First-principles data

orthorhombic ordered PtSn0.5Si0.5 (Pmn21) was studied in GGA-PBE (remark: doubtful: it includes the strain energy of another functional's geometry), where its ΔE_f equals -0.51 eV/atom.
tetragonal As1 Cl2 Fe4 P1 (P4mm) was studied in DFT-LDA, where its computed VBM–CBM gap equals 0.00 eV.
Within r²SCAN, orthorhombic Au1 Ba4 O6 V1 (Cmcm) is found to have a maximum site-projected spin moment of 1.600 μB.
Within PBE+U, monoclinic Ba2 Fe1 O5 V1 (Cc) is found to have a maximum site-projected spin moment of 4.060 μB.
monoclinic Cu3 Ni2 (C2/m) ((001) biaxial strain, ε = -4.5%) was studied in EAM (force field), where its mean atomic volume equals 11.2 A^3/atom.
Within GGA-PBE, tetragonal iridium oxide (P42/mnm) (+1.5% biaxial strain in (110), no Poisson relaxation) is found to have a mean NN distance of 1.995 Å, a shortest O–neighbor distance in the first coordination shell of 1.981 Å and a maximum distance from O to its first-shell neighbors of 2.036 Å.
monoclinic Ge6 Si5 Sn1 (C2) ((010) biaxial strain, ε = +1%) was studied in GFN1-xTB (tight binding), where its softest optical mode frequency at q = 0 (negative if unstable) equals 57.88 cm^-1.
Within PET-OMat-S (machine-learned potential), GaAlP2 (P-4m2) is found to have a mean atomic volume of 20.9 A^3/atom.